{"compound": "HfGeO4", "space_group": "P-4m2", "method": "r2SCAN+rVV10", "remark": "doubtful: it includes the strain energy of another functional's geometry", "formation energy from the elements [eV per atom]": -2.68}
{"compound": "ordered HgSe0.5Te0.5", "space_group": "Amm2", "method": "GGA-PBEsol", "remark": "doubtful: it includes the strain energy of another functional's geometry", "formation energy from the elements [eV per atom]": -0.06}
{"compound": "LaMnCuIr2As12", "space_group": "P-1", "method": "GGA-PBE", "formation energy from the elements [eV per atom]": -0.35}
{"compound": "In2LuSi", "space_group": "P4/mmm", "method": "PET-MAD-S 1.6 (machine-learned potential)", "formation energy from the elements [eV per atom]": -0.30}
{"compound": "cubic PbTiO3", "space_group": "Pm-3m", "method": "GGA-PBEsol", "formation energy from the elements [eV per atom]": -2.38, "measured": "PbTiO3 (tetragonal, P4mm): formation enthalpy -1145.2 kJ/mol (298 K)"}
{"compound": "PbHgTe2", "space_group": "R-3m", "method": "GGA-PBE", "formation energy from the elements [eV per atom]": -0.18}
{"compound": "Br6CsNaPb2", "space_group": "P4/mmm", "method": "GGA-PBE", "remark": "doubtful: it includes the strain energy of another functional's geometry", "formation energy from the elements [eV per atom]": -1.23}
{"compound": "Nb3VSe4Te4", "space_group": "P3m1", "method": "GGA-PBEsol", "remark": "doubtful: it includes the strain energy of another functional's geometry", "formation energy from the elements [eV per atom]": -0.62}
{"compound": "CuGaO2", "space_group": "R3m", "method": "GGA-PBE", "formation energy from the elements [eV per atom]": -1.06}
{"compound": "CdSn4S2Te3", "space_group": "I4mm", "method": "PET-MAD-S 1.6 (machine-learned potential)", "formation energy from the elements [eV per atom]": -0.33}
{"compound": "Mo3SeTe7W", "space_group": "Pm", "method": "r2SCAN+rVV10", "formation energy from the elements [eV per atom]": -0.28}
{"compound": "Zn2SSe", "space_group": "P3m1", "method": "GGA-PBEsol", "formation energy from the elements [eV per atom]": -0.73}
{"compound": "ordered In0.5Ga0.5As", "space_group": "Cm", "system": "Cm-ordered, unlike-pair fraction 39%", "method": "PBEsol+D3(BJ)", "remark": "doubtful: it includes the strain energy of another functional's geometry", "formation energy from the elements [eV per atom]": -0.18}
{"compound": "BaMnSb2", "space_group": "I4/mmm", "method": "GGA-PBEsol", "formation energy from the elements [eV per atom]": -0.51}
{"compound": "ordered InP0.5As0.5", "space_group": "P-4m2", "method": "DFT-LDA", "formation energy from the elements [eV per atom]": -0.21}
{"compound": "ScCu2", "space_group": "I4/mmm", "method": "revTPSS", "remark": "doubtful: it includes the strain energy of another functional's geometry", "formation energy from the elements [eV per atom]": -0.21}